When Ga2TiF6 (space group P-3m1, #164) is calculated with r2SCAN+U+rVV10, the nearest-neighbour Ti–F distance is 1.87 Å and the nearest-neighbour Ga–F distance is 2.11 Å.

We ran DFT (r2SCAN) on ZrNi9Zn2 (space group P4/mmm, #123) and found that its distance between nearest nickel atoms is 2.47 Å, its nearest-neighbour Ni–Zn distance is 2.48 Å and its nearest-neighbour Zr–Ni distance is 2.57 Å.

When CaNi2Sb (space group R-3m) is calculated with DFT (r2SCAN), the nearest-neighbour Ni–Sb distance is 2.50 Å and the nearest-neighbour Ca–Ni distance is 2.81 Å.

When CuMg2IrO6 (space group P21/c) is calculated with r2SCAN+U, the nearest-neighbour Cu–O distance is 1.89 Å, the nearest-neighbour Ir–O distance is 1.90 Å and the nearest-neighbour Mg–O distance is 2.01 Å.

We ran DFT (r2SCAN) on HfCoNiIn (space group F-43m, #216) and found that its nearest-neighbour Co–In distance is 2.71 Å, its nearest-neighbour Hf–Co distance is 2.71 Å and its nearest-neighbour Hf–Ni distance is 2.71 Å.

When Ir3Te2Se6 (space group R-3, #148) is calculated with DFT (r2SCAN), the nearest-neighbour Ir–Se distance is 2.51 Å and the nearest-neighbour Ir–Te distance is 2.61 Å.

When Ti4WIr3 (space group P4/mmm, #123) is calculated with DFT (r2SCAN), the nearest-neighbour Ti–Ir distance is 2.65 Å and the nearest-neighbour Ti–W distance is 2.69 Å.

We ran DFT (r2SCAN) on Sc2Ni2Al (space group C2/c, #15) and found that its distance between nearest nickel atoms is 2.34 Å, its nearest-neighbour Ni–Al distance is 2.44 Å and its nearest-neighbour Sc–Ni distance is 2.64 Å.

We ran DFT (r2SCAN) on Ba2LaPtO6 (space group Fm-3m, #225) and found that its nearest-neighbour Pt–O distance is 1.97 Å, its nearest-neighbour La–O distance is 2.32 Å and its nearest-neighbour Ba–O distance is 3.04 Å.

We ran DFT (r2SCAN) on Pd5PtSn2 (space group Pbam, #55) and found that its distance between nearest palladium atoms is 2.82 Å and its nearest-neighbour Pt–Sn distance is 2.82 Å.

When Hf3Mn8Al (space group P3m1, #156) is calculated with DFT (r2SCAN), the distance between nearest manganese atoms is 2.47 Å, the nearest-neighbour Mn–Al distance is 2.88 Å and the nearest-neighbour Hf–Mn distance is 2.91 Å.

We ran r2SCAN+rVV10 on CaCdInCl5 (space group C2/c) and found that its nearest-neighbour Cd–Cl distance is 2.47 Å, its nearest-neighbour Ca–Cl distance is 2.66 Å and its nearest-neighbour In–Cl distance is 2.91 Å.

When Ni2RhIr2 (space group P-3m1, #164) is calculated with DFT (r2SCAN), the distance between nearest nickel atoms is 2.48 Å, the nearest-neighbour Ni–Ir distance is 2.56 Å and the distance between nearest rhodium atoms is 2.67 Å.

We ran r2SCAN+rVV10 on K2CrU2Se6 (space group C2/m, #12) and found that its nearest-neighbour Cr–Se distance is 2.64 Å, its nearest-neighbour U–Se distance is 2.86 Å and its nearest-neighbour K–Se distance is 3.26 Å.

When C10H10O6 (space group C2/c, #15) is calculated with r2SCAN+rVV10, the nearest-neighbour H–O distance is 0.98 Å, the nearest-neighbour C–H distance is 1.08 Å, the nearest-neighbour C–O distance is 1.22 Å and the distance between nearest carbon atoms is 1.39 Å.

We ran DFT (r2SCAN) on La2Ru3Ir (space group R-3m, #166) and found that its distance between nearest ruthenium atoms is 2.66 Å, its nearest-neighbour Ru–Ir distance is 2.77 Å and its nearest-neighbour La–Ir distance is 3.14 Å.